* Ca impurity in the Σ5 (001) twist GB of bcc Mo, one impurity atom per 0.99 nm²: r2SCAN meta-GGA (remark: not checked against measurements) E_seg^FS (substitutional site in bulk Mo → most stable site on either fracture surface, negative = bound) -4.63 eV